| Compound | Space group | Method | Electronic band gap at the r2SCAN+SOC level [eV] |
|---|---|---|---|
| monoclinic CuRbS4W | P21/m | r²SCAN with spin–orbit coupling | 1.56 |
| SrSAt | C2/m | r²SCAN with spin–orbit coupling | 2.25 |
| monoclinic C11H17NO5 | P21 | r²SCAN with spin–orbit coupling | 3.73 |
| rhombohedral Ag2Cl6NaY | R3 | r²SCAN with spin–orbit coupling | 3.34 |
| orthorhombic AlNaO4Pt | Imma | r²SCAN with spin–orbit coupling | 2.29 |
| NaLi2TaSe4 | P-42m | r²SCAN with spin–orbit coupling | 2.84 |
| tetragonal Ag2F6Sn | P42/mnm | r²SCAN with spin–orbit coupling | 1.66 |
| monoclinic Cl4NaRbSr | P21/m | r²SCAN with spin–orbit coupling | 5.42 |
| orthorhombic Ag3FI2 | Cmcm | r²SCAN with spin–orbit coupling | 1.92 |
| orthorhombic LaNO4 | Pmmn | r²SCAN with spin–orbit coupling | 3.00 |
| rhombohedral Ca2O6SrW | R-3 | r²SCAN with spin–orbit coupling | 3.62 |
| rhombohedral Li3S8Sc3Si | R-3m | r²SCAN with spin–orbit coupling | 0.99 |